Computed values

Q: What does PBEsol give for a P(i)⁰ center in InAl3PAs3 (space group #6) (32-atom simulation cell, with respect to the elemental phases)?
A: The formation enthalpy is 2.64 eV.

Task: estimate the r2SCAN+rVV10 result for a V(Zn)⁰ center in Zr3Co2Zn (space group #123) (24-atom simulation cell, with respect to the elemental phases) (remark: doubtful: the cells may be in different spin or electronic states, so their differences needn't come from the stated change).
Answer: formation enthalpy -1.13 eV

Task: estimate the r²SCAN result for a V(Te)⁰ center in Pt2AgTe3 (space group #164) (36-atom simulation cell, with respect to the elemental phases).
Answer: formation enthalpy 2.56 eV

Q: What does HSE06 give for a V(Ta)⁰ center in Ta2RuPt (space group #139) (32-atom simulation cell, with respect to the elemental phases) (remark: doubtful: it includes the strain energy of another functional's geometry)?
A: The formation enthalpy is 2.47 eV.

Q: What does r2SCAN-L give for a neutral H interstitial in V3P (space group I-4) (32-atom cell, from the pure elements) (remark: doubtful: it includes the strain energy of another functional's geometry)?
A: The formation enthalpy is -0.15 eV.

Task: estimate the PBEsol result for an Al(Sb)⁰ center (next to 1 Al and 3 Ga) in Ga4Al3Sb7 (space group #146) (28-atom simulation cell, with respect to the elemental phases).
Answer: formation enthalpy 1.87 eV

Q: What does r2SCAN+D3(BJ) give for a V(Ga)⁰ center (next to 1 As and 3 P) in In3Ga4P4As3 (space group #160) (42-atom simulation cell, with respect to the elemental phases) (remark: doubtful: it includes the strain energy of another functional's geometry)?
A: The formation enthalpy is 4.43 eV.

Q: What does r²SCAN give for a neutral Zn-on-Ti antisite in Ti3Ir2Zn3 (space group P-62m) (24-atom cell, from the pure elements)?
A: The formation enthalpy is 1.21 eV.